{"compound": "AgCdIn", "space_group": "Fmmm", "method": "SevenNet-l3i5 (machine-learned potential)", "volume [Å³/atom]": 22.5}
{"compound": "PtPdGe", "space_group": "P-62m", "method": "PBE", "near-Fermi-level density of states (DOS, window half-width ≈ 0.4 eV) [states/eV per atom]": 0.210}
{"compound": "Pb2SnI6", "space_group": "P-3m1", "system": "Cu_i^{0}, supercell of 36 atoms", "method": "PBE+D3(BJ)", "remark": "doubtful: the moment doesn't fit the electron count, so bands are partly filled on this k-mesh", "total spin magnetic moment of the cell [μB]": 0.584, "largest local spin magnetic moment μ_spin [μB]": 0.108}
{"compound": "Li2BiAsO6", "space_group": "R3", "system": "P_As, 1 out of 4", "method": "PBEsol", "calculated max. energy gap near E_F [eV]": 1.995, "calculated energy gap between occupied and unoccupied states [eV]": 1.502}